{"compound": "bare TiN(100)", "system": "reaction SiH(NMe2)3 → SiH(NMe2)2* + NMe2* (dissociative adsorption), 1.16 nm² cell", "method": "rev-vdW-DF2//r²SCAN+rVV10", "remark": "not checked against measurements; its electronic state is in doubt", "energy of adsorption before reaction, with negative values for bound states [eV]": -1.05, "reaction energy ΔE, separated reactants → product [eV]": -0.89, "product energy referenced to the separated reactants, at the energetically preferred site found [eV]": -1.16}
{"compound": "a free-standing (110) film of 16 cation layers cut from rock salt (Fm-3m) MgO", "system": "bare", "method": "r²SCAN+rVV10", "remark": "not checked against measurements", "layer-resolved ECoN averaged over both slab faces, cation layer 1 from the surface": 3.9, "layer-resolved ECoN averaged over both slab faces, cation layer 2 from the surface": 5.9, "layer-resolved ECoN averaged over both slab faces, cation layer 3 from the surface": 6.0, "layer-resolved ECoN averaged over both slab faces, cation layer 4 from the surface": 6.0, "layer-resolved ECoN averaged over both slab faces, cation layer 5 from the surface": 6.0, "layer-resolved ECoN averaged over both slab faces, cation layer 6 from the surface": 6.0}